First-principles data

4H-silicon carbide, carbon-site fluorine paired with silicon-site vanadium, global-minimum configuration found for each charge state
functional: hybrid DFT (HSE06)
remark: not checked against measurements
relaxation volume for q = -1, E_F at the VBM: 9.8 Å³
relaxation volume for q = -1, E_F at the CBM: 9.5 Å³
dΔE_f/dε for (001) in-plane biaxial strain (positive in tension), q = -1, ε_F = 0 at the VBM: 7 meV/%
rate of change of the formation energy with uniaxial-stress tensile strain along [100], q = -1, Fermi energy at the valence band edge, lowest value over orientations: -32 meV/%
formation energy change per unit tensile strain under [100] uniaxial stress, highest value over orientations, q = -1, E_F at the valence band maximum: 21 meV/%

hafnium silicate (HfSiO4) in I41/amd, interstitial sulfur (S_{i}), in the lowest-energy configuration along its migration path
functional: DFT (r2SCAN)
remark: not checked against measurements
relaxation volume for q = +2, E_F at the VBM: 11.7 Å³
relaxation volume for q = +2, E_F at the CBM: 19.6 Å³

o-hafnium oxide in Pca21, oxygen-site nitrogen paired with hafnium-site scandium (N_{O}–Sc_{Hf}), global-minimum configuration found for each charge state
functional: DD-r2SCAN
remark: not checked against measurements
relaxation volume for q = +1, E_F at the VBM: 4.4 Å³
relaxation volume for q = +1, E_F at the CBM: 6.2 Å³

α-alumina in R-3c, aluminum-site yttrium paired with a native oxygen interstitial (Y_{Al}–O_{i}), global-minimum configuration found for each charge state
functional: DD-r2SCAN
remark: not checked against measurements
relaxation volume for q = +2, E_F at the VBM: 24.4 Å³
relaxation volume for q = +2, E_F at the CBM: 40.5 Å³

bixbyite indium oxide, indium-site zinc paired with a vacant indium site (Zn_{In}–Va_{In}), global-minimum configuration found for each charge state
functional: DFT (r2SCAN)
remark: not checked against measurements
relaxation volume for q = -1, E_F at the VBM: -2.6 Å³
relaxation volume for q = -1, E_F at the CBM: -8.0 Å³

wurtzite gallium nitride, gallium-site indium paired with a vacant nitrogen site (In_{Ga}–Va_{N}), global-minimum configuration found for each charge state
functional: DFT (r2SCAN)
remark: not checked against measurements
relaxation volume for q = +1, E_F at the VBM: 4.8 Å³
relaxation volume for q = +1, E_F at the CBM: 10.5 Å³
dΔE_f/dε for (001) in-plane biaxial strain (positive in tension), q = +1, ε_F = 0 at the VBM: -98 meV/%
rate of change of the formation energy with uniaxial-stress tensile strain along [100], q = +1, Fermi energy at the valence band edge, lowest value over orientations: -56 meV/%
formation energy change per unit tensile strain under [100] uniaxial stress, highest value over orientations, q = +1, E_F at the valence band maximum: -21 meV/%

zinc-blende GaAs in F-43m, Ga on As's site next to interstitial H, in its lowest form at each charge
functional: hybrid DFT (HSE06)
relaxation volume in charge state 0: 12.1 Å³
lower bound over defect orientations of the formation energy change per unit tensile biaxial strain in the (001) plane, defect charge 0: -67 meV/%
largest (most positive or least negative) strain derivative of the formation energy among defect orientations, (001) biaxial tension, q = 0: -61 meV/%
lowest slope of formation energy vs. tensile strain among defect orientations, uniaxial stress along [110], charge 0: -56 meV/%
highest slope of formation energy vs. tensile strain among defect orientations, uniaxial stress along [110], charge 0: -7 meV/%

rutile tin dioxide in P42/mnm, tin-site indium paired with oxygen-site nitrogen (In_{Sn}–N_{O}), global-minimum configuration found for each charge state
functional: DD-r2SCAN
remark: not checked against measurements
relaxation volume for q = +3, E_F at the VBM: 10.4 Å³
relaxation volume for q = +3, E_F at the CBM: 36.2 Å³

rutile germanium dioxide in P42/mnm, germanium-site gallium paired with germanium-site gallium (Ga_{Ge}–Ga_{Ge}), global-minimum configuration found for each charge state
functional: hybrid DFT (HSE06)
remark: not checked against measurements
relaxation volume for q = -1, E_F at the VBM: 6.7 Å³
relaxation volume for q = -1, E_F at the CBM: -1.7 Å³

ordered Hf0.5Zr0.5O2 in Pc, oxygen-site nitrogen paired with oxygen-site nitrogen (N_{O}–N_{O}), chemically ordered alloy, most stable configuration at every charge state
functional: hybrid DFT (HSE06)
remark: the spin is unsure; not checked against measurements
relaxation volume for q = +2, E_F at the VBM: 8.0 Å³
relaxation volume for q = +2, E_F at the CBM: 11.5 Å³
dΔE_f/dε for (001) in-plane biaxial strain (positive in tension), q = +2, ε_F = 0 at the VBM: -111 meV/%
dE^f/dε under [100] uniaxial tension, charge state +2, E_F = E_V: -35 meV/%

C in Fd-3m, Mg on C's site next to N on C's site, in its lowest form at each charge
functional: DD-r2SCAN
relaxation volume for q = -1, E_F at the VBM: 10.1 Å³
relaxation volume for q = -1, E_F at the CBM: 9.2 Å³
dΔE_f/dε for (001) in-plane biaxial strain (positive in tension), q = -1, ε_F = 0 at the VBM: -527 meV/%
rate of change of the formation energy with uniaxial-stress tensile strain along [110], q = -1, Fermi energy at the valence band edge, lowest value over orientations: -264 meV/%
formation energy change per unit tensile strain under [110] uniaxial stress, highest value over orientations, q = -1, E_F at the valence band maximum: -258 meV/%

wurtzite aluminum nitride in P63mc, aluminum-site titanium paired with aluminum-site yttrium (Ti_{Al}–Y_{Al}), global-minimum configuration found for each charge state
functional: DD-r2SCAN
remark: not checked against measurements
relaxation volume in charge state 0: 16.9 Å³
rate of change of formation energy with (001) in-plane biaxial tensile strain at charge 0: -492 meV/%
lowest slope of formation energy vs. tensile strain among defect orientations, uniaxial stress along [100], charge 0: -187 meV/%
highest slope of formation energy vs. tensile strain among defect orientations, uniaxial stress along [100], charge 0: -169 meV/%